* Co2S2BrCl (Pmm2): r2SCAN+rVV10 calculated band gap E_g of an isolated single layer 0.35 eV
* La4Ga9Ge (Amm2): r2SCAN mean atomic volume 22.3 Å^3/atom
* PtKAs (P-6m2): r2SCAN compression modulus 54 GPa
* RhCs3F6 (Fm-3m): r2SCAN modulus of elasticity in shear 7 GPa, elastic modulus 21 GPa
* TaNdN2 (P63/mmc): PBE ρ_calc 11.17 g/cm^3, formation energy with respect to competing phases 81 meV/atom, density of states at the Fermi level 0.15 per eV per atom
* SrCeN2 (Pmmm): DD-r2SCANH with spin-orbit coupling minimum direct energy gap less the fundamental gap with the dielectric-dependent hybrid DD-r²SCANH 0.00 eV
* AlMg2KTe4 (I-42m): r2SCAN+rVV10 mean atomic volume 33.3 Å^3/atom
* MnCo3Li2O6 (C2/m): r2SCAN+U max. atomic moment 2.93 μB, magnetization 1.30 T, energy of the lowest non-ferromagnetic order relative to the ferromagnetic state 6.6 meV per magnetic atom
* PtPd8Se (Cmmm): PBE ρ_calc 11.66 g/cm^3, formation energy with respect to competing phases 18 meV/atom, atomization energy per atom 3.85 eV atom⁻¹, density of states at the Fermi level 1.30 per eV per atom
* SnCeSe4 (Imm2): r2SCAN+rVV10 mean atomic volume 28.1 Å^3/atom
* Li2KBP2 (I4/mmm): PBE total magnetic moment per atom 0.00 μB/atom
* LiFe2VS4 (P-42m): r2SCAN+rVV10 mean atomic volume 19.4 Å^3/atom